Simulation summary

We ran GGA-PBE on the W-Ta compound WTa2 [#164] and found that its ρ_calc is 17.31 g/cm^3, its mean NN distance is 2.810 Å, its lattice parameter along the a axis is 4.607 Å, its unit cell dimension c is 2.849 Å and its average distance from the Ta site to its 8 nearest neighbors is 2.836 Å.
When the Co-Pd-Sn compound Co3Pd3Sn2 [#160] is calculated with DFT-LDA, the ρ_calc is 10.88 g/cm^3, the mean NN distance is 2.503 Å, the lattice parameter along the a axis is 4.292 Å, the unit cell dimension c is 21.05 Å and the mean distance between the Pd site and its first-shell neighbors is 2.703 Å.
When indium gallium aluminum antimonide (In3Ga4AlSb8) [#6] is calculated with GGA-PBE, the ρ_calc is 5.208 g/cm^3, the mean NN distance is 2.721 Å, the lattice parameter along the a axis is 7.818 Å, the unit-cell parameter b is 4.502 Å, the unit cell dimension c is 14.94 Å and the angle β between the conventional lattice vectors a and c is 99.96 °.
We ran r²SCAN on Sn2SeTe3 [#6] and found that its ρ_calc is 5.974 g/cm^3, its mean NN distance is 2.842 Å, its lattice parameter along the a axis is 6.380 Å, its unit-cell parameter b is 4.189 Å, its unit cell dimension c is 7.439 Å and its angle β between the conventional lattice vectors a and c is 102.2 °.